According to r²SCAN+rVV10//rev-vdW-DF2, the reaction Co(iPr-dad)2(g) + SiHCl3(g) → CoSi(s) + 2 CH3CN(g) + C2H4(g) + 5 C2H2(g) + 2 H2(g) + 3 HCl(g) + 2 NH3(g) (iPr-dad: 1,4-diisopropyl-1,4-diazabutadiene) (remark: this method missed its lab check, putting depositions too far uphill) has an electronic reaction energy of 18.31 eV, a reaction free energy with each gas at 1 bar (200 °C) of 7.23 eV, a reaction free energy with each gas at 1 bar (300 °C) of 5.23 eV and a reaction free energy with each gas at 1 bar (400 °C) of 3.23 eV.
According to r2SCAN, an oxygen–strontium divacancy (V_{O}–V_{Sr}) in tetragonal strontium titanium trioxide (space group I4/mcm) (charge 0, on the O site with 2 Ti at 1.96 Å and 4 Sr at 2.67 to 2.85 Å) (remark: such values missed their lab check, which had only other elements) has an initial-state Ti 2p binding-energy shift from the perfect crystal (mean over 2 atoms 2.6 Å from the defect's centre) of -0.34 eV, an initial-state Sr 3d binding-energy shift from the perfect crystal (one atom 3.1 Å from the defect's centre) of -0.09 eV and an initial-state Sr 3d binding-energy shift from the perfect crystal (one atom 4.3 Å from the defect's centre) of -0.29 eV.
According to r²SCAN + a Boltzmann size-effect model, Heusler Rh2CuSn (J ∥ [110] on (001), single crystal, Fuchs-Sondheimer-type diffuse surfaces with p = 0) (remark: not checked against measurements; its bulk resistivity comes from a calculation that missed its lab check) has a square-wire resistivity at 295 K (5 nm wide) of 34.4 μΩ cm, a square-wire resistivity at 295 K (10 nm wide) of 19.7 μΩ cm and a square-wire resistivity at 295 K (20 nm wide) of 12.1 μΩ cm.
At the ωB97M-V/SMD//B3LYP-D4 with no outer waters and a literature proton hydration energy level, the acid dissociation [Cd(HO2)(H2O)5]⁺(aq) ⇌ [Cd(H2O2)(OH)2(H2O)2](aq) + H2O + H⁺(aq) (ligand, in any protonation state: peroxide) (remark: this method missed its lab check; the method's mean absolute error on like measurements is 4.1 log units; a structure keeps a stray imaginary mode) shows a pKa at 25 °C of 9.8 and a standard Gibbs energy of reaction at 25 °C of 56.0 kJ/mol.
According to LAK + Boltzmann transport with a constant relaxation time, MnP-type MoAs (space group Pnma) (r2SCAN structure, axes b < a < c) (remark: the same calculation in r2SCAN missed its lab check on Hall coefficients for a constant mean free path) has an ordinary weak-field Hall coefficient at 295 K (negative if electron-like) (field along a) of -2.79 ×10⁻¹⁰ m³/C, an ordinary weak-field Hall coefficient at 295 K (negative if electron-like) (field along b) of -5.47 ×10⁻¹⁰ m³/C, an ordinary weak-field Hall coefficient at 295 K (negative if electron-like) (field along c) of 3.14 ×10⁻¹⁰ m³/C and an ordinary weak-field Hall coefficient at 295 K (negative if electron-like) (averaged over directions) of -1.71 ×10⁻¹⁰ m³/C.
According to r2SCAN, a near-interface Ge vacancy in a pseudomorphic Si0.5Ge0.5/Si(001) heterostructure (0.7 Å into the Si0.5Ge0.5 from interface 1, at a site bonded to 1 Ge + 3 Si, Fermi level at the VBM of Si0.5Ge0.5, against Ge) (remark: one site in one model; includes a wider rearrangement of the stack; not checked against measurements) has a formation energy (charge -2) of 3.54 eV.
At the LAK on r²SCAN geometries level, an In atom (neighbours O at 2.04, 2.13, 2.14, 2.17 and 2.33 Å; nearest metal Ga at 3.22 Å; 5.02 Å from the defect) at an O vacancy (charge +1; the missing O was bonded to 1 In and 2 Ga; nearest metals Ga at 1.7 Å, Ga at 1.9 Å, In at 2.6 Å, Ga at 3.1 Å and Zn at 3.4 Å) in amorphous indium gallium zinc oxide with an atomic ratio of In:Ga:Zn = 2:1:2 (remark: not checked against measurements; a learned potential made the glass; the isotropic part lacks core polarization; this form is never the stable one in HSE06) shows an isotropic ¹¹⁵In hyperfine coupling of 51.5 MHz, a principal ¹¹⁵In hyperfine value (smallest in size) of 48.0 MHz, a principal ¹¹⁵In hyperfine value (middle in size) of 48.1 MHz and a principal ¹¹⁵In hyperfine value (largest in size) of 58.5 MHz.
At the HSE06 level, a single oxygen vacancy with an added NH unit near the amorphous HfO2/amorphous InGa3Zn2O8 heterointerface (0.2 Å into the a-HfO2 from interface 1) (remark: one site in one model; the passivant doesn't stay bonded at the defect) shows a net spin moment (charge state +3) of 1 μB and a largest Hirshfeld spin of one atom, on N (charge state +3) of 0.65 μB.